First-principles data

monoclinic hafnium oxide (P21/c), Cu substituting for Hf, charge +1, spin 1, about C1 symmetry, nucleus: Cu with 4 O at 1.80 to 1.84 Å, part of the defect, 1.84 Å from the atom with the most spin; PBEsol on HSE06 geometries (remark: not checked against measurements; a lower, rearranged state exists; the ground state is unsure); quadrupole coupling eQVzz/h of ⁶³Cu: 69.3 MHz
zinc oxide (ZnO), Cu substituting for Zn paired with the Zn vacancy, charge 0, spin 3/2, about C1 symmetry, nucleus: Cu with 4 O at 1.82 to 1.94 Å, part of the defect and with the most spin; DD-PBE0 on HSE06 geometries (remark: not checked against measurements; sensitive to the k-mesh; rough, as it's sensitive to the k-mesh); quadrupole coupling eQVzz/h of ⁶³Cu: 64.1 MHz
sinoite (disilicon dinitride oxide), Cu substituting for Si, charge -2, spin 1/2, about C1 symmetry, nucleus: Cu with 1 O at 1.85 Å and 3 N at 1.89 to 2.02 Å, part of the defect and with the most spin; PBEsol on HSE06 geometries (remark: not checked against measurements); quadrupole coupling eQVzz/h of ⁶³Cu: 75.2 MHz
quartz (silica) (P3221), Cu substituting for Si, charge 0, spin 3/2, about C2 symmetry, nucleus: Cu with 4 O at 1.78 to 1.79 Å, part of the defect and with the most spin; PBEsol on HSE06 geometries (remark: not checked against measurements); quadrupole coupling eQVzz/h of ⁶³Cu: 3.80 MHz